DFT results

DFT (r2SCAN) predicts that Ca2V2O7 [C2/m, monoclinic] has an ε∞ of 3.49, an ε_ion of 5.45, an index of refraction (n) of 1.87, an optical birefringence of 0.088, a reflectance in the transparent region below the gap of 0.092 and an electronic contribution to the polarizability of 17.5 Å³ per formula unit.

r²SCAN+U gives ZnCoP2O7 [P21/c, monoclinic] a square root of the a-axis mean-square displacement of Zn at 298 K of 0.076 Å, an rms displacement u_rms of Zn along [010] at T = 298 K of 0.073 Å, an rms thermal displacement of Zn atoms parallel to c at 298 K of 0.094 Å, a square root of the a-axis mean-square displacement of Co at 298 K of 0.076 Å, an rms displacement u_rms of Co along [010] at T = 298 K of 0.071 Å and an rms thermal displacement of Co atoms parallel to c at 298 K of 0.086 Å.